First-principles data

HSE06 hybrid DFT run on TiNiCu2 (#11), +0.5% isotropic strain within the (001) plane finished: D(E) averaged from about 0.2 eV below to about 0.2 eV above EF = 0.304 states/eV per atom, E_strain = 0.457 meV/atom, direction-averaged in-plane stress σip (positive for tension) = 1.281 GPa
LAK run on CoPt2PdSi4 (#6) finished: D(E) averaged from about 0.2 eV below to about 0.2 eV above EF = 0.252 states/eV per atom
WC run on CdAu5Zn2 (#139) finished: D(E) averaged from about 0.2 eV below to about 0.2 eV above EF = 0.296 states/eV per atom
HSE06 hybrid DFT run on B2 NiMn (#221), -0.5% isotropic strain within the (001) plane finished: D(E) averaged from about 0.2 eV below to about 0.2 eV above EF = 0.124 states/eV per atom, electron spin polarization in an energy window around EF = 99.99 %, highest spin magnetic moment among all atomic sites = 3.990 μ_B
PBEsol+SOC run on Cu8SnGe (P422), +0.5% uniaxial strain along [110] finished: D(E) averaged from about 0.2 eV below to about 0.2 eV above EF = 0.273 states/eV per atom, E_strain = 0.127 meV/atom, uniaxial stress (+ tensile, − compressive) = 0.577 GPa
OFR2 run on PtCuPTe2 (#36), +2% isotropic strain within the (100) plane finished: D(E) averaged from about 0.2 eV below to about 0.2 eV above EF = 0.274 states/eV per atom
DFT (PBEsol) run on TiSb (P213) finished: D(E) averaged from about 0.2 eV below to about 0.2 eV above EF = 0.537 states/eV per atom, GH = 64.86 GPa, modulus of elasticity (Hill average) = 164.0 GPa, elastic constant C11 = 227.1 GPa, elastic constant C12 = 60.31 GPa, elastic constant C44 = 54.78 GPa
BEEF-vdW run on YGa (#63) finished: D(E) averaged from about 0.2 eV below to about 0.2 eV above EF = 0.874 states/eV per atom, mean carrier speed at the Fermi energy = 2.995 10⁵ m/s